With PET-OMat-S (machine-learned potential), we obtain for CoRhNi₂Cu₂ in P3m1, No. 156 (2/2 SL) an E_f of 0.1 eV atom⁻¹.

With PBEsol, we obtain for LiAgTa₂O₆ in R32, No. 155 (1/1 SL) an E_f of -2.4 eV atom⁻¹.

Calculations on Cd₃ZnS₂Se₂ in Pm, No. 6 with PBE (remark: doubtful: it includes the strain energy of another functional's geometry) yield an E_f of -0.6 eV atom⁻¹.

With PET-OMAD-S (machine-learned potential), we obtain for SnMgSiGeN4 in Pm (2 + 2 superlattice) an E_f of -0.5 eV atom⁻¹.

Experimentally, RbO (Immm) has a formation enthalpy of -472 kJ/mol for Rb2O2, or -1.223 eV/atom (298 K). Calculations on RbO in Immm with PBE+D3(BJ) (remark: doubtful: it includes the strain energy of another functional's geometry) yield an E_f of -1.1 eV atom⁻¹.

With r²SCAN, we obtain for HfTiPdZn in P4mm, No. 99 (1/1 SL) (remark: doubtful: it includes the strain energy of another functional's geometry) an E_f of -0.4 eV atom⁻¹.

Calculations on NbMoCSi in P3m1 with r²SCAN+rVV10 (remark: doubtful: it includes the strain energy of another functional's geometry) yield an E_f of -0.2 eV atom⁻¹.

Calculations on Hg₂MgZnSe₂Te₂ in Pmm2, No. 25 (1/1 SL) with PBE yield an E_f of -0.5 eV atom⁻¹.

Calculations on YRhAs in I4₁md, No. 109 with PET-OMat-S (machine-learned potential) yield an E_f of -1.1 eV atom⁻¹.

Calculations on Th₂Sn₃Bi₃ in R3̄m, No. 166 (1/1 SL) with r²SCAN yield an E_f of -0.4 eV atom⁻¹.

With LDA, we obtain for La2CF in R-3m an E_f of -1.6 eV atom⁻¹.

With optB88-vdW, we obtain for MnP-type palladium monogermanide (remark: doubtful: it includes the strain energy of another functional's geometry) an E_f of -0.4 eV atom⁻¹.